Calculated properties

| Formula | Case | Functional | Remark | Log10 of the rate constant in cm³ molecule⁻¹ s⁻¹ (100 °C, high-pressure limit) | Log10 of the rate constant in cm³ molecule⁻¹ s⁻¹ (200 °C, high-pressure limit) | Log10 of the rate constant in cm³ molecule⁻¹ s⁻¹ (300 °C, high-pressure limit) | Log10 of the rate constant in cm³ molecule⁻¹ s⁻¹ (400 °C, high-pressure limit) |
|---|---|---|---|---|---|---|---|
| protolytic elimination of HCl from VOCl<sub>3</sub> + CH<sub>3</sub>OH to form VO(CH<sub>3</sub>O)Cl<sub>2</sub> in the gas phase | - | transition-state theory with Eckart tunneling on PBE0-D3(BJ)//ωB97X-D3(BJ) | the same calculation in ωB97M-V missed its lab check on rates | -18.7 | -17.7 | -17.1 | -16.6 |
| vapor-phase conversion of BCl(CH<sub>3</sub>)<sub>2</sub> and Al(CH<sub>3</sub>)<sub>3</sub> into B(CH<sub>3</sub>)<sub>3</sub> and Al(CH<sub>3</sub>)<sub>2</sub>Cl by exchange of ligands | - | transition-state theory with Eckart tunneling on PW6B95-D3(BJ)//ωB97X-D3(BJ) | not checked against measurements; overstated, as the saddle lies below the reactants | -13.1 | -13.5 | -13.7 | -13.8 |
| gas-phase oxidative addition of CH<sub>4</sub> to IrCl(CO)<sub>3</sub> to form IrH(CH<sub>3</sub>)Cl(CO)<sub>3</sub> | - | transition-state theory with Eckart tunneling on r2SCAN-D4//ωB97X-D3(BJ) | the same calculation in ωB97M-V missed its lab check on rates; may be far slower at low pressure | -32.1 | -28.0 | -25.3 | -23.3 |
| protolytic elimination of HI from Hf(OH)<sub>2</sub>I<sub>2</sub> + H<sub>2</sub>O to form Hf(OH)<sub>3</sub>I in the gas phase | - | transition-state theory with Eckart tunneling on CCSD(T)//ωB97X-D3(BJ) | the same calculation in ωB97M-V missed its lab check on rates; its basis overbinds saddles with such heavy atoms, so the barrier is probably too low | -16.7 | -15.9 | -15.4 | -15.0 |
| vapor-phase conversion of TaH<sub>2</sub>(CH<sub>3</sub>O)<sub>3</sub> and AlH<sub>3</sub> into TaH<sub>3</sub>(CH<sub>3</sub>O)<sub>2</sub> and AlH<sub>2</sub>(CH<sub>3</sub>O) by exchange of ligands | - | transition-state theory with Eckart tunneling on r2SCAN-D4//ωB97X-D3(BJ) | not checked against measurements; in ωB97M-V at 300 °C it's limited by collisions, so only an upper bound; overstated, as the saddle lies below the reactants; the pair may be trapped as a complex | -10.3 | -9.9 | -9.6 | -9.5 |
| protolytic elimination of HBr from BBr<sub>3</sub> + CH<sub>3</sub>CH(CH<sub>3</sub>)OH to form BBr<sub>2</sub>OCH(CH<sub>3</sub>)<sub>2</sub> in the gas phase | - | transition-state theory with Eckart tunneling on PBE0-D3(BJ)//ωB97X-D3(BJ) | the same calculation in ωB97M-V missed its lab check on rates | -14.7 | -14.8 | -14.9 | -14.9 |
| vapor-phase conversion of SiHCl(CH<sub>3</sub>)<sub>2</sub> and Al(CH<sub>3</sub>)<sub>3</sub> into SiH(CH<sub>3</sub>)<sub>3</sub> and Al(CH<sub>3</sub>)<sub>2</sub>Cl by exchange of ligands | - | transition-state theory with Eckart tunneling on PW6B95-D3(BJ)//ωB97X-D3(BJ) | not checked against measurements | -25.6 | -23.4 | -21.9 | -20.9 |
| the gas-phase protolysis Ti(OH)2I2 + H2O → Ti(OH)3I + HI | - | transition-state theory with Eckart tunneling on CCSD(T)//ωB97X-D3(BJ) | the same calculation in ωB97M-V missed its lab check on rates; its basis overbinds saddles with such heavy atoms, so the barrier is probably too low | -17.2 | -16.5 | -15.9 | -15.5 |
| vapor-phase conversion of Ni(CH<sub>2</sub>CHCH<sub>2</sub>)<sub>2</sub> and GeH<sub>4</sub> into NiH(CH<sub>2</sub>CHCH<sub>2</sub>) and GeH<sub>3</sub>CH<sub>2</sub>CHCH<sub>2</sub> by exchange of ligands | - | transition-state theory with Eckart tunneling on ωB97M-V//ωB97X-D3(BJ) | not checked against measurements | -26.5 | -22.7 | -21.0 | -19.8 |
| gas-phase formation of WO(OH)₄ and HCl from WO(OH)₃Cl and H₂O by protonolysis | - | transition-state theory with Eckart tunneling on PBE0-D3(BJ)//ωB97X-D3(BJ) | the same calculation in ωB97M-V missed its lab check on rates | -14.6 | -14.4 | -14.3 | -14.2 |
| the gas-phase abstraction Cu(iPr-amd) + O → Cu(CH3CH(CH3)NC(CH2)NCH(CH3)CH3) + OH | iPr-amd: N,N'-diisopropylacetamidinate | transition-state theory with Eckart tunneling on ωB97M-V//ωB97X-D3(BJ) | not checked against measurements; in ωB97M-V at 300 °C it's limited by collisions, so only an upper bound; overstated, as the saddle lies below the reactants; the pair may be trapped as a complex | -9.2 | -9.2 | -9.1 | -9.1 |
| gas-phase ligand exchange between V(N(CH<sub>3</sub>)<sub>2</sub>)4 and Si<sub>2</sub>H<sub>6</sub> yielding VH(N(CH<sub>3</sub>)<sub>2</sub>)3 and CH<sub>3</sub>N(CH<sub>3</sub>)SiH<sub>2</sub>SiH<sub>3</sub> | - | transition-state theory with Eckart tunneling on r2SCAN-D4//ωB97X-D3(BJ) | not checked against measurements | -22.5 | -21.0 | -20.0 | -19.3 |
| gas-phase oxidative addition MoHCp(CO)2 + CH3OH → MoH2(CH3O)Cp(CO)2 | - | transition-state theory with Eckart tunneling on ωB97M-V//ωB97X-D3(BJ) | this method missed its lab check on rates; may be far slower at low pressure | -17.4 | -16.8 | -16.4 | -16.1 |
| protolytic elimination of CH<sub>4</sub> from Al(CH<sub>3</sub>)<sub>3</sub> + CH<sub>3</sub>SH to form Al(CH<sub>3</sub>S)(CH<sub>3</sub>)<sub>2</sub> in the gas phase | - | transition-state theory with Eckart tunneling on PW6B95-D3(BJ)//ωB97X-D3(BJ) | the same calculation in ωB97M-V missed its lab check on rates | -16.0 | -15.6 | -15.3 | -15.0 |
| the gas-phase protolysis SiH2I2 + (CH3)2NNH2 → SiH2INHN(CH3)2 + HI | - | transition-state theory with Eckart tunneling on ωB97M-V//ωB97X-D3(BJ) | this method missed its lab check on rates | -16.6 | -16.3 | -16.1 | -15.9 |
| protolytic elimination of H<sub>2</sub> from GeH(NH<sub>2</sub>)<sub>3</sub> + NH<sub>3</sub> to form Ge(NH<sub>2</sub>)<sub>4</sub> in the gas phase | - | transition-state theory with Eckart tunneling on r2SCAN-D4//ωB97X-D3(BJ) | the same calculation in ωB97M-V missed its lab check on rates | -33.9 | -29.8 | -27.1 | -25.1 |